1. trigonal Ta<sub>2</sub>NbSi<sub>9</sub>C<sub>12</sub> in P31m: GGA-PBE volume 11.5 Å³/atom
2. rhombohedral BiSbSeTe<sub>2</sub> in R3m: DFT-LDA E<sub>f</sub> -0.18 eV atom⁻¹
3. CdMnBr4, sheet: PBE+U maximum site-projected spin moment 4.579 μ_B
4. hexagonal indium(II) telluride in P6<sub>3</sub>/mmc, 2D sheet, 2 layers: HSE06@PBE ionization energy 5.32 eV
5. orthorhombic CoFe in Cmmm, (010) face, 15.9 Å film: GGA-PBEsol electron work function 5.06 eV
6. rhombohedral dibismuth triselenide, 2D sheet, 2 layers: MACE-MPA-0+D3(BJ) (machine-learned potential) cleavage energy E<sub>cl</sub> 0.37 J/m²
7. Sn2SiGeO8 in P1: SevenNet-l3i5 (machine-learned potential) isotropic aggregate V<sub>S</sub> 1.954 km/s, θ<sub>D</sub> from elastic constants 241.2 K
8. trigonal ordered HfS<sub>0.5</sub>Se<sub>1.5</sub> in P-3m1: PBE+D3(BJ) direction-averaged hole mass m<sub>h</sub> (harmonic mean) 0.292 m0
9. trigonal GeSSe in P3m1, 2D sheet, 1 layer: HSE03 theoretical direct band gap 1.240 eV
10. orthorhombic PtNi<sub>3</sub>Ge<sub>2</sub>Si<sub>2</sub> in Amm2: r²SCAN density of states within about 0.4 eV of the Fermi energy 0.274 states/eV per atom
11. VSSe in P3m1, sheet, 1 layer: GGA-PBEsol (remark: doubtful) density of states within about 0.2 eV of the Fermi energy 0.885 states/eV per atom
12. L10 NiPt, (110) face, 9.6 Å film: DFT-LDA electron work function 5.68 eV
13. ordered Sb<sub>2</sub>Se<sub>1.5</sub>Te<sub>1.5</sub>, S substituting for Te (site 3 of 3) in a sheet, 1 in 6: DFT-LDA electron affinity 4.80 eV
14. MgZn<sub>2</sub>Te<sub>3</sub>, slab model of the (100) surface, about 11 Å thick ({110} on the underlying cubic axes): r2SCAN+D3(BJ) ionization energy 5.62 eV
15. Sb4Se3S3 in Cm: PBE+D3(BJ) mean nearest-neighbour (NN) distance of sulfur for a coordination number of 3 2.737 Å, mean nearest-neighbour (NN) distance of selenium for a coordination number of 3 2.837 Å
16. WMo3S8 in Pmm2, Bi substituting for Mo (site 2 of 3), 1 in 6: MACE-MPA-0+D3(BJ) (machine-learned potential) substitution energy E<sub>sub</sub> 6.22 eV